- N on Si's site near the interface of pseudomorphic Si0.75Ge0.25 on Si(001), 2.4-Å depth into Si0.75Ge0.25 relative to interface 1, bonded to 4 Si atoms: DFT (r2SCAN) (remark: one site in one model; the same calculation in HSE06 missed its lab check) trap energy ET − EV for the 0/-1 transition, with respect to the Si0.75Ge0.25 valence band 0.38 eV
- ZrSiO4 (space group I41/amd), interstitial Au: DD-RSH-CAM (remark: this charge state isn't settled) closest gold–silicon distance, charge state -2 2.28 angstrom, closest gold–silicon distance, charge state -4 2.38 angstrom, closest gold–silicon distance, charge state -5 2.40 angstrom
- first transition state in the aqueous cleavage of the B-O bond of BF2-OSi(OH)3 (a cluster model of borosilicate glass) by HF with H3PO4, 3 further explicit waters, etchant at 1 mol/L, its parts already together, associative path; at this point: B-F forms and 2 H transfers: B3LYP-D4/C-PCM B–O(leaving group) distance 1.351 angstrom, absolute value of the imaginary frequency 150 1/cm, length of the forming B–F bond 2.049 angstrom, ∠(forming bond, bond to LG) 101 deg
- isolated Pt adatom on W(100): r2SCAN+rVV10 (remark: this method missed its lab check on barriers; the slab's magnetism may be an artefact) adatom migration barrier for hopping in the second most favorable direction 0.888 eV, adatom–surface atom exchange barrier, Eex 1.379 eV
- oxidative addition Mo(CH2CHCHCH2)2(g) + H2(g) → MoH2(CH2CHCHCH2)2(g): PW6B95-D3(BJ)//ωB97X-D3(BJ) (remark: the same calculation in ωB97M-V missed its lab check on transition metals' reaction enthalpies) ΔH_rxn at 298 K -103.8 kJ mol⁻¹
- m-phase ZrO2 (P21/c) with a tin content of 6.25% of all cations, εxx = εyy = -2% referred to the polar phase's (001) plane, this phase's own lowest-energy orientation, one SQS realization, Zr30Sn2O64: r2SCAN+rVV10 (remark: not checked against measurements) average clamped static dielectric constant 18.7, zero-frequency out-of-plane permittivity, strain-clamped, with the long axis along the film normal and an in-plane twofold axis 16.0, mean high-frequency relative permittivity 4.89, smallest principal component of the clamped static dielectric tensor 15.7, intermediate principal clamped static permittivity ε^S 19.7, highest principal static relative permittivity at constant strain 20.8
- isolated Mg adatom at the A step of stepped Cu(111) (square microfacet): transition-state theory on RPBE with r2SCAN+rVV10's prefactor (remark: the same calculation in r2SCAN+rVV10 missed its lab check on barriers) jump rate per path over the step edge to the lower terrace at 25 °C 1.2e+06 s⁻¹, jump rate per path over the step edge to the lower terrace at 100 °C 2.2e+07 s⁻¹, jump rate per path over the step edge to the lower terrace at 250 °C 6e+08 s⁻¹, jump rate per path over the step edge to the lower terrace at 400 °C 3.8e+09 s⁻¹
- *CH3C(C)CH3 → *CH3C(C)CH2 + *H on the Al/Ru-terminated RuAl(110) facet: RPBE//rev-vdW-DF2 (remark: not checked against measurements) reaction energy with each species adsorbed separately -0.13 eV
- Nb2O5 in non-crystalline form, one Kr atom, most stable site in a single supercell, center 2.88 Å from the nearest unperturbed host atom, shortest guest–host distance d(Kr–O) = 2.97 Å: r2SCAN+rVV10 (remark: not checked against measurements; a learned potential made the glass) solution energy (relative to the free gas, negative if bound) -0.11 eV, E_sol(with ZPE) − E_sol(without ZPE) 0.01 eV
- SiCl4 adsorbed on Ni-terminated δ-Ni2Si(100) (axes b < a < c) precovered with 5.7 Cl per nm², simulation cell of 1.05 nm² in the surface plane: optB88-vdW//rev-vdW-DF2 (remark: the same calculation in rev-vdW-DF2 missed its lab check on clean surfaces) surface binding energy of the adsorbate, Eb (negative if bound) -0.82 eV, change in adsorbate binding energy from the clean surface (positive = weakened, negative = strengthened) 0.17 eV
- interstitial H near the interface of nitrided SiO2 on Si0.75Ge0.25(110) strained to Si, amorphous SiO2 layer, 0.5 Å away from interface 1, bonded to 1 nitrogen when the charge is +1 and to 1 silicon when it is -1: hybrid DFT (HSE06) (remark: one site in one model; the H stays a proton, with its electrons on the stack's own atoms; this method missed its lab check) Fermi-contact term A_iso for Si-29, atom of highest spin density, q = 0 -115.9 MHz
- perovskite CaTiO3 with 1 Zn_Ti and 2 Nb_Ti substitutions in 8 formula units, stress-free P1 cell, most stable ordering found, pseudocubic frame with a ≤ b ≤ c: DFT (PBEsol) (remark: not checked against measurements; includes local shifts around the defects) site-averaged Ti polar displacement δa 0.030 angstrom, avg. Ti polar shift ∥ b 0.007 angstrom, average c-axis polar displacement of titanium atoms 0.047 angstrom
- Sn-N bond breaking by aqueous HF etchant on surface-oxidized Sn nitride (surface cluster model Sn(OH)3-NHSn(OH)3), 3 extra explicit H2O, [etchant] = 1 M, incoming ligand coordinates to the metal first: ωB97M-V/C-PCM//B3LYP-D4 (remark: this method missed its lab check; the change with temperature is unreliable; the metal has fewer neighbors than in many solids, so may react far more easily than its film; the metal may hold too few waters; ωB97M-V's barriers on metals are below measured ones; forms with a further bridge, which can be much lower, were left out) log10 k (Eyring, per bond, k in s⁻¹, 80 °C, 1 M etchant) 2.5
- reaction Ru(cod)(CO)3* → Ru(cyclo[CCH2CH2CHCHCH2CH2CH])(CO)3* + H* on Ru(0001) precovered with 7.5 O per nm², 1.59 nm² cell, cod: 1,5-cyclooctadiene: r2SCAN+rVV10//rev-vdW-DF2 (remark: the same calculation in rev-vdW-DF2 missed its lab check on clean surfaces' barriers) energy of the activated complex relative to the reactant in the gas phase -2.91 eV, TS energy shift, covered minus clean surface, gas-referenced 1.53 eV
- HF2⁻ attack on the Si-Si bond of SiF3-SiH2CH3 in aqueous solution (carbon-doped silicon cluster model), extra explicit waters: 3, etchant: 1 M, mechanism: associative: DLPNO-CCSD(T)/CBS//B3LYP-D4 plus ωB97M-V/SMD solvation (remark: this method missed its lab check) maximum Gibbs energy rise from the reactants or any minimum to a later transition state at 25 °C 94.1 kJ mol⁻¹, log10 k (Eyring, per bond, k in s⁻¹, 25 °C, 1 M etchant) -3.7
- a single Ta adatom on Hf(0001): transition-state theory on r2SCAN+rVV10 with PBEsol's prefactor (remark: this method missed its lab check on barriers; the slab's magnetism may be an artefact; only a scale, as the barrier is under 3 kT) surface-diffusion hop rate per path, lowest-barrier direction, 100 °C 1.2e+11 s⁻¹, surface-diffusion hop rate per path, lowest-barrier direction, 250 °C 2.4e+11 s⁻¹, surface-diffusion hop rate per path, lowest-barrier direction, 400 °C 3.5e+11 s⁻¹
- regular O atom near the interface of amorphous SiO2 on rutile SnO2(101), 0.3 Å into the rutile SnO2 from interface 1, total charge +1, reaction: O-H → H on another O, sought towards the channel's middle: hybrid DFT (HSE06) (remark: one path at one site in one model; not checked against measurements) reverse reaction barrier 1.19 eV
- AlN, Hf_Al–Sc_Al center, charge 0, spin 1/2, about C1 symmetry, nucleus: N with 2 Al at 1.83 to 1.85 Å, 1 Hf at 2.02 Å and 1 Sc at 2.07 Å, 2.07 Å from the atom with the most spin: PBEsol on HSE06 geometries ¹⁴N isotropic hyperfine coupling constant 0.21 MHz, ¹⁴N anisotropic hyperfine constant b (A∥ = a + 2b) 1.56 MHz, e²Qq/h (¹⁴N) 0.88 MHz, spin density integrated over the atom's Voronoi cell 0.050 electrons
- wurtzite GaN (space group P63mc), Mg on Ga's site next to Sn on Ga's site, in its lowest form at each charge: DFT (r2SCAN) (remark: not checked against measurements) Ω_rel at q = 0 9.2 Å3, biaxial strain coefficient of the formation energy, (001) plane, tensile strain positive, charge state q = 0 -198 meV/%, ∂E_form/∂ε for [100] uniaxial loading with free lateral relaxation, tensile strain positive, charge 0 -67 meV/%
- clean tetragonal W2N(001) with the β-Mo2N structure, ordered monolayer of the carboxylic acid C9H18O2 (R-COOH → RCOO* + ½ H2, R = octyl), 1-molecule cell, 5.46 molecules/nm²: r2SCAN+rVV10 on rev-vdW-DF2 geometries (remark: not checked against measurements) work function of the bare surface 3.92 eV
- galena (PbS), point defect Pt_i: r2SCAN+rVV10 Bader charge on Pt for defect charge state q = 0 -0.31 e
- cubic CeO2, point defect Re_Ce: DFT (r2SCAN) (remark: this charge state isn't settled) closest rhenium–oxygen distance, charge state +3 1.77 angstrom, off-centre displacement of the Re atom at charge +3 0.07 angstrom, closest rhenium–oxygen distance, charge state +2 1.83 angstrom, off-centre displacement of the Re atom at charge +2 0.20 angstrom, closest rhenium–oxygen distance, charge state +1 1.88 angstrom, off-centre displacement of the Re atom at charge +1 0.13 angstrom
- adsorbed AlH(CH3)2 on an Al3Sc(111) surface terminated by aluminum and scandium and already carrying 2.5 acetylacetonate ligands per square nanometer, 2.03 nm² cell, acac: acetylacetonate: RPBE//rev-vdW-DF2 (remark: the same calculation in rev-vdW-DF2 missed its lab check on clean surfaces) surface binding energy of the adsorbate, Eb (negative if bound) -0.65 eV
- aluminum-doped ZnTe (F-43m) with a dopant concentration of 5.6×10²⁰ atoms/cm³ (3.12% of the zinc replaced), periodically arranged neutral impurities, cell dimensions from r2SCAN+rVV10 for the undoped crystal, no spin-orbit interaction: DFT (r2SCAN) (remark: the same calculation in HSE06 missed its lab check; the sampled k-points may miss some valleys) Fermi level relative to the valence band maximum 2.416 eV, optical band gap widening 0.610 eV, electron optical effective mass 0.257 mₑ, unscreened plasma energy ħω_p 1.73 eV